HSE06 gives Ag4SiGeS6 (Cm) a computed bandgap of 1.1 eV. r2SCAN+D3(BJ)-ATM gives alpha-V$_2$O$_5$ (+1.5% shear deformation between [010] and [100]) a softest optical mode frequency at q = 0 (negative if unstable) of 65.31 cm⁻¹, a relative permittivity ε$_r$ (electronic contribution, averaged over directions) of 5.135 and a static refractive index n(0) averaged over directions of 2.266. Measurements on unstrained V2O5 (Pmmn) find an electronic permittivity of 4 and a refractive index of 2.42. optB88-vdW gives sodium silver telluride (Na$_3$AgTe) (P6$_3$/m, No. 176) (remark: doubtful: it includes the strain energy of another functional's geometry) a formation energy per atom of -0.5 eV/atom. LC-ωPBE predicts that RbK₃Na₂P₂ (P3m1, No. 156) (lattice parameters set to RbK₃Na₂As₂ values) has a computed lowest direct band-gap energy E$_{dir}$ of 5.024 eV. r2SCAN predicts that Rb2TaCl3F (Immm) has a mean atomic volume of 25 Å³ per atom. HSE06 gives copper silicide (Cu$_3$Si$_2$) (C2/m, No. 12) (with the lattice vectors of Cu$_3$Ga$_2$) a computed bandgap of 0.0 eV. PET-MAD-S 1.6 (machine-learned potential) predicts that tantalum phosphide (TaP) (I4$_1$md, No. 109) has a mean atomic volume of 16 Å³ per atom. r2SCAN gives Ti6Al3C2N (Cm) (+2.4% biaxial strain in the (010) plane) an a of 5.366 Å, a unit-cell edge length b of 8.991 Å, a unit cell dimension c of 7.242 Å, a density ρ of 3.984 g cm⁻³, a mean nearest-neighbour (NN) spacing of 2.297 Å and a shortest C–neighbor distance in the first coordination shell of 2.093 Å. SCAN gives scandium nitride (Sc$_3$N$_2$) (R-3m, No. 166) (remark: doubtful: it includes the strain energy of another functional's geometry) a formation energy per atom of -1.8 eV/atom. r2SCAN predicts that Sr2Lu2Cu2Se3S3 (Cm) (+3% uniaxial strain along [010]) has a mean atomic volume of 23 Å³ per atom. r2SCAN gives Cl1 Cs1 F6 (R-3m, No. 166) a static dielectric constant of 8. HSE06 predicts that scandium platinum copper boride (Sc$_2$Pt$_4$Cu$_2$B) (I4/mmm, No. 139) has a formation energy per atom of -0.9 eV/atom. r2SCAN predicts that Cr$_2$FeAl intermetallic (Pmmm, No. 47) (ε$_{biax}$ = +2.4% in the (001) plane, all other strains zero) has a near-Fermi-level density of states (DOS, window half-width ≈ 0.2 eV) of 0.678 states/eV per atom, a Fermi velocity averaged over the Fermi surface of 2.526 10⁵ m/s, a spin polarization ratio near the Fermi energy of -51.20 %, a largest on-site spin moment of 2.864 μB, a strain energy per atom of 23.14 meV atom⁻¹ and a direction-averaged in-plane stress σ$_{ip}$ (positive for tension) of 2.751 GPa. SCAN+rVV10 gives Pb4 S2 Te3 Zn1 (R3m, No. 160) an electron effective mass m* of 0.78 m₀. r2SCAN predicts that cesium sodium osmium oxide (CsNaOsO$_4$) (I-4, No. 82) (-0.5% isotropic strain within the (100) plane) has a computed bandgap of 1.4 eV. SevenNet-0 (machine-learned potential) predicts that iron hafnium silicide (Fe$_4$HfSi$_3$) (P4/mmm, No. 123) has a shear modulus (VRH average) of 70.48 GPa, an E$_{Hill}$ of 194.6 GPa, an elastic stiffness c11 of 404.2 GPa, an elastic stiffness c12 of 221.6 GPa, an elastic stiffness c13 of 241.3 GPa and an elastic stiffness c33 of 277.8 GPa.